Ag6Al5 (Cm) was studied in r²SCAN, where its elastic stiffness constant C44 equals 23.1 GPa, its elastic stiffness constant C55 equals 40.0 GPa, its elastic stiffness constant C66 equals 27.3 GPa, its elastic stiffness constant C15 equals -13.4 GPa, its elastic stiffness constant C25 equals 11.5 GPa and its elastic stiffness constant C35 equals -15.8 GPa.